Simulation summary

4H-SiC (P63mc), +4.5% biaxial strain in the (0001) plane, other dimensions held; GGA-PBE; mean distance to the nearest neighbour 1.918 Å; shortest distance from C to its first shell of neighbours 1.914 Å; longest distance from C to its first shell of neighbours 1.967 Å